Within r²SCAN+rVV10, the reaction Y-O-H* + SiH3(NiPr2) → Y-O-SiH3* + HNiPr2 (next cycle's ligand exchange; following O-H* + YCp3 → O-Y(C5H5)2* + CpH and then O-Y(C5H5)2* + H2O → O-Y(C5H5)(OH)* + CpH and then O-Y(C5H5)(OH)* + H2O → O-Y(OH)2* + CpH; the grafted Y is bonded to three O and one OH of the surface) on (101) surface of α-cristobalite SiO2 with 4.9 Q³ silanols per nm² (1.63 nm² cell) (remark: this method missed its lab check on barriers; a barrierless path may exist; a surface group had already gained or lost an atom, unlike in the equation; the reference surface relaxed to a lower form; the starting fragment isn't quite the equation's) is found to have an activation barrier (from the adsorbed state) of 0.55 eV, a transition-state energy (relative to the separated reactants) of -0.37 eV, a reverse barrier (from the adsorbed products) of 1.06 eV and an overall barrier (largest rise from any state to a later one, desorption included) of 0.55 eV.